DFT results

A neutral Ni vacancy defect in rhombohedral IrNi3Si4 (space group No. 146) (supercell size: 32 atoms, reference: pure elements) was studied in hybrid DFT (HSE06) (remark: doubtful: it includes the strain energy of another functional's geometry), where its formation energy equals 1.16 eV. Within DFT (r2SCAN), a Ge dopant on an Al site in tetragonal IrCoPtAl (space group No. 99) (25% Ge-doped) is found to have a density of states within about 0.4 eV of the Fermi level of 0.458 states/eV per atom, a spin polarisation near the Fermi level of -40.84 %, a net spin moment of the cell of 10.23 μB and a largest spin moment on one atom of 2.215 μB. Within PET-OMat-S (machine-learned potential), the orthorhombic WPt5 (100) surface (space group No. 65) (3.9 Å thick) is found to have a surface energy of 1.96 J/m2. Si substituting for P (3-fold site) in CsCdInP2 (space group C2/m) (1 in 12) was studied in hybrid DFT (HSE06), where its calculated widest gap near the Fermi level equals 1.191 eV and its calculated gap between filled and empty levels equals 0.000 eV. A Sb dopant on a Fe site in cubic Co2FeAl (space group No. 225) (substituted fraction x = 1/8) was studied in r2SCAN+rVV10, where its net spin moment of the cell equals 37.05 μB and its largest spin moment on one atom equals 2.986 μB. A neutral N interstitial defect in tetragonal ScSbTe (space group No. 139) (supercell size: 30 atoms, reference: pure elements) was studied in DFT (LDA) (remark: doubtful: it includes the strain energy of another functional's geometry), where its formation energy equals 0.73 eV. The (100) surface of NbMoN (space group P4/nmm) (6.1 Å film) was studied in HISS, where its work function equals 3.57 eV. rhombohedral LaBiO3 (space group No. 148) was studied in SCAN (remark: doubtful: it includes the strain energy of another functional's geometry), where its formation energy equals -2.49 eV/atom. Within MACE-MPA-0 (machine-learned potential), a neutral Cu interstitial defect in tetragonal InGa2Al2P5 (space group No. 119) (supercell size: 30 atoms, reference: pure elements) is found to have a formation energy of 1.45 eV. A neutral C interstitial defect in tetragonal Ba2MgCu3As4 (space group No. 115) (30-atom host supercell) was studied in DFT (r2SCAN), where its density of states within about 0.4 eV of the Fermi level equals 0.282 states/eV per atom. Within DFT (r2SCAN), neutral Ba on the Mg site (14-fold site) in tetragonal Ba3SrMg4 (space group No. 123) (supercell size: 32 atoms, reference: pure elements) is found to have a formation energy of 0.58 eV. A Sn dopant on a Hf site in rhombohedral Ti3Hf2C2N3 (space group No. 166) (substituted fraction x = 1/8) was studied in DFT-PBEsol, where its density of states within about 0.4 eV of the Fermi level equals 0.330 states/eV per atom. the tetragonal Ti5In4 (110) surface (space group No. 139) (21.4 Å thick) was studied in DFT-PBEsol, where its surface energy equals 1.73 J/m2. Within DFT (r2SCAN), neutral Ni on the Ir site in cubic NbIrNi4 (space group No. 216) (supercell size: 24 atoms, reference: pure elements) is found to have a formation energy of 0.64 eV. monoclinic SnGe2ZnO4 (space group No. 6) was studied in DFT (LDA), where its formation energy equals -1.43 eV/atom. Within DD-RSH-CAM, neutral Te on the Zn site (next to 1 Se and 3 Te) in rhombohedral Zn2SeTe (space group No. 160) (28-atom host supercell) is found to have a calculated widest gap near the Fermi level of 1.550 eV and a calculated gap between filled and empty levels of 1.550 eV. In experiments on undoped ZnSe0.5Te0.5 (alloy, F-43m), the band gap is 2.3 eV. A Sr dopant on a Ba site (site 2 of 2) in trigonal Ba3ScZr2O9 (space group No. 164) (substituted fraction x = 1/6) was studied in MACE-MPA-0 (machine-learned potential), where its substitution energy equals 0.01 eV. Within r2SCAN+rVV10, the tetragonal LaFeCN (100) surface (space group No. 129) (5.4 Å thick) is found to have a density of states within about 0.2 eV of the Fermi level of 0.347 states/eV per atom, a spin polarisation near the Fermi level of 16.78 % and a largest spin moment on one atom of 2.566 μB. A neutral Ga vacancy defect in tetragonal InGaAl2N4 (space group No. 121) (32-atom host supercell) was studied in PBEsol+SOC, where its net spin moment of the cell equals 2.999 μB, its largest spin moment on one atom equals 0.445 μB and its largest orbital moment on one atom, in size equals 0.000 μB. A sheet of SnGeBi4Se8 (space group Cm) (1 layer) was studied in HSE06+D3(BJ) (remark: doubtful), where its ionization potential equals 6.01 eV. The (001) surface of RhBiSe (space group P213) (9.4 Å film) was studied in vdW-DF-cx (remark: doubtful: it includes the strain energy of another functional's geometry), where its surface energy equals 1.06 J/m2. Within BEEF-vdW, a Cd dopant on an Al site in tetragonal La2Ir4AlSn3 (space group No. 115) (substituted fraction x = 1/4) (remark: doubtful: it includes the strain energy of another functional's geometry) is found to have a substitution energy of 1.12 eV. Within r2SCAN+SOC, the tetragonal Ta4WMo5 (110) surface (space group No. 123) (9.0 Å thick) (remark: doubtful) is found to have a density of states within about 0.2 eV of the Fermi level of 0.678 states/eV per atom. Within mBEEF, a 2D sheet of rhombohedral Cu2TeCl6 (space group No. 148) (number of layers: 1) is found to have an electron affinity of 4.41 eV.